Cs2CoCl4 (Pnma): calculated and measured properties

Density. Calculations give 3.31 g/cm³ with r²SCAN and 3.44 g/cm³ with r2SCAN+U+rVV10. Experiment gives 3.34 g/cm³ (K2SO4 type, electron diffraction).

Bulk modulus. Calculations give 16.3 GPa with r2SCAN+U+rVV10. Measurements give 17 GPa.